Calculations on the Si-C pair (Si_Hf–C_O) in hafnium oxide (space group #29) (charge -1, spin 1/2, on the O site with 4 Hf at a mean 2.18 Å, about C1 symmetry, nucleus: Hf with 6 O at 2.04 to 2.35 Å and 1 C at 2.33 Å, 2.33 Å from the atom with the most spin) with HSE (remark: this charge is never the stable one; the electron may be partly the host's own; the isotropic part lacks core polarization) yield an isotropic hyperfine coupling constant of ¹⁷⁷Hf of 76.1 MHz and a ¹⁷⁷Hf anisotropic hyperfine parameter b (A∥ = a + 2b) of 10.2 MHz.